DFT results

Compound	Symmetry	Case	Theory	Emission width at 300 K (hole capture at charge 0) [eV]
MgZn7Se8	F-43m	P on Mg's site, an ordered alloy	HSE06 hybrid DFT	0.51